Computed values

YMn2SnSi (Cmcm) | PBEsol+DMFT | theoretical band gap: 0.00 eV
PdCuSc2 (Fm-3m) | vdW-DF2 | volume: 18.8 Å³/atom
monoclinic Tl$_2$Li$_3$Br$_5$ (C2/m, no. 12), +0.5% (001) biaxial strain | DFT (PBEsol) (remark: without LO-TO splitting) | highest zone-center phonon: 341 cm-1
MoSi (P4/nmm) | N12 | volume: 13.9 Å³/atom
alpha-silicon nitride (P31c, no. 159), +1.5% (11$\bar{2}$0) biaxial strain | r²SCAN+D3(BJ) | mean electronic relative permittivity: 4.045 | long-wavelength refractive index (mean over directions): 2.011 [expt.: unstrained Si3N4 (phase not stated): electronic permittivity 4; unstrained Si3N4 (α, P31c): refractive index 2.1 (single crystal)]
monoclinic Sn$_3$Pb$_2$HgTe$_6$ (C2/m, no. 12) | HSE06 hybrid DFT (remark: doubtful: it includes the strain energy of another functional's geometry) | formation energy: -0.29 eV/atom
trigonal Sr$_2$SF$_2$ (P$\bar{3}$m1, no. 164) | DD-r²SCANH | theoretical smallest direct gap: 5.881 eV
In2TeSSe (Cc, monoclinic) | WC | hole mass (harmonic mean over directions): 0.484 m_e